Q: What does r2SCAN give for the point defect Bi_Te (site 1 of 2) in tetragonal Be4SeTe3 in P-4m2, No. 115 (site fraction 1/24)?
A: The lattice constant a is 3.914 Å, the lattice constant c is 11.11 Å, the mean distance from the doped site to its 4 nearest neighbours is 2.472 Å and the change in volume per atom is 0.166 %.

Task: estimate the PBEsol result for the point defect Si_Al (14-fold site) in tetragonal Al2Cu4TiSc in P4/mmm, No. 123 (site fraction 1/8).
Answer: substitution energy 0.3 eV

Q: What does r²SCAN+rVV10 give for rhombohedral Al4CoIr2(0001) in R-3m, No. 166 (13.3 Å thin film)?
A: The density of states within about 0.2 eV of the Fermi level is 0.504 states/eV per atom.

Q: What does vdW-DF3-opt1 give for orthorhombic Nb5Ge(010) in Cmmm, No. 65 (20.3 Å thin film) (remark: doubtful: it includes the strain energy of another functional's geometry)?
A: The surface energy is 2.8 J/m2.